Computed values

formula & system & functional & remark & initial-state O 1s binding-energy shift (relative to its element's mean in the defect-free film) [eV] & initial-state O 1s binding-energy shift (relative to the same atom without the defect) [eV] \\
\hline
amorphous InGaZnO4 & O atom (bonded to 1 In, 1 Ga and 2 Zn; 3.50 Å from the defect) at an O vacancy (charge +2; the missing O was bonded to 2 In, 1 Ga and 1 Zn; nearest metals Ga at 2.1 Å, In at 2.4 Å, Zn at 2.6 Å, In at 2.8 Å and Zn at 3.2 Å) & r2SCAN & not checked against measurements; a learned potential made the glass; includes a lasting rearrangement of the glass; without the cell's charged background, about 0.2 eV higher per unit of positive charge; with the core hole its sign may differ & 0.08 & 0.16 \\